Calculations on BaLiTeF (P4/nmm, tetragonal) (-1.6% isotropic strain within the (110) plane) with r²SCAN yield a total energy per atom referenced to zero strain of 2.908 meV atom⁻¹ and an average of the two in-plane principal stresses (tension taken as positive) of -1.115 GPa.
Calculations on ZrMo3N4 (P-3m1, trigonal) ([1-100]–[0001] shear strain: +3.38%) with SevenNet-0 (machine-learned potential) yield a total energy per atom referenced to zero strain of 4.032 meV atom⁻¹ and a τ of 3.605 GPa.
With GGA-PBE, we obtain for Pb6S3SeTe2 (C2/m, monoclinic) (uniaxial [100] strain of +1.6%, laterally clamped) a total energy per atom referenced to zero strain of 1.658 meV atom⁻¹ and an applied uniaxial stress (σ > 0 for tension) of 1.090 GPa.
With GGA-PBE, we obtain for NaLiTe2 (P63/mmc, hexagonal) ((0001)-plane biaxial strain: +1.5%, cell clamped out of plane) a total energy per atom referenced to zero strain of 2.158 meV atom⁻¹ and an average of the two in-plane principal stresses (tension taken as positive) of 0.749 GPa.
Calculations on CuSn4 (Ccce, orthorhombic) (+1.5% isotropic strain within the (010) plane) with PET-MAD-S 1.6 (machine-learned potential) (remark: doubtful) yield a total energy per atom referenced to zero strain of 3.790 meV atom⁻¹ and an average of the two in-plane principal stresses (tension taken as positive) of 1.575 GPa.
With PET-MAD-S 1.6 (machine-learned potential), we obtain for Li5NCl2 (R-3m, rhombohedral) (uniaxial strain ε = +1.5% along [1-100]) a total energy per atom referenced to zero strain of 0.744 meV atom⁻¹ and an applied uniaxial stress (σ > 0 for tension) of 1.141 GPa.
Calculations on CuInSe2 (copper indium selenide) (P-4m2, tetragonal) (uniaxial strain ε = +2% along [001]) with PET-OMat-S (machine-learned potential) yield a total energy per atom referenced to zero strain of 1.122 meV atom⁻¹ and an applied uniaxial stress (σ > 0 for tension) of 0.718 GPa.
Calculations on CdCu3SnSiO8 (R3m, rhombohedral) (-1% isotropic strain within the (0001) plane) with PET-OMat-S (machine-learned potential) yield a total energy per atom referenced to zero strain of 1.287 meV atom⁻¹ and an average of the two in-plane principal stresses (tension taken as positive) of -1.760 GPa.
With GGA-PBE, we obtain for MgZnO2 (Pmn21, orthorhombic) ((001)-plane biaxial strain: +1.6%, cell clamped out of plane) a total energy per atom referenced to zero strain of 5.192 meV atom⁻¹ and an average of the two in-plane principal stresses (tension taken as positive) of 4.322 GPa.
With GGA-PBEsol, we obtain for ScIn3Al2N6 (Cm, monoclinic) ([100]–[010] shear strain: +2.4%) a total energy per atom referenced to zero strain of 1.409 meV atom⁻¹ and a τ of 1.398 GPa.
With r²SCAN, we obtain for Ga2AlAs3 (Imm2, orthorhombic) (uniaxial strain ε = +1.6% along [010]) a total energy per atom referenced to zero strain of 2.133 meV atom⁻¹ and an applied uniaxial stress (σ > 0 for tension) of 1.863 GPa.
Calculations on Pd2Ni2GeSi3 (Pm, monoclinic) (uniaxial strain ε = +1.5% along [001]) with MACE-MPA-0 (machine-learned potential) yield a total energy per atom referenced to zero strain of 1.169 meV atom⁻¹ and an applied uniaxial stress (σ > 0 for tension) of 1.825 GPa.
With GGA-PBEsol, we obtain for Mg3InGaO6 (R3m, rhombohedral) (uniaxial strain ε = -3% along [0001]) a total energy per atom referenced to zero strain of 5.861 meV atom⁻¹ and an applied uniaxial stress (σ > 0 for tension) of -5.077 GPa.
Calculations on BaSrTi2O6 (BST 50/50) (Amm2, orthorhombic) (uniaxial [001] strain of -4.5%, laterally clamped) with GGA-PBEsol yield a total energy per atom referenced to zero strain of 24.04 meV atom⁻¹ and an applied uniaxial stress (σ > 0 for tension) of -15.17 GPa.
Calculations on α-cristobalite silicon(IV) oxide (uniaxial strain ε = -1% along [001]) with non-SCC DFTB (tight binding) yield a total energy per atom referenced to zero strain of 0.152 meV atom⁻¹ and an applied uniaxial stress (σ > 0 for tension) of -0.363 GPa.
With MACE-MPA-0 (machine-learned potential), we obtain for Nb2CAs MAX phase (-0.75% isotropic strain within the (0001) plane) a total energy per atom referenced to zero strain of 1.350 meV atom⁻¹ and an average of the two in-plane principal stresses (tension taken as positive) of -1.970 GPa.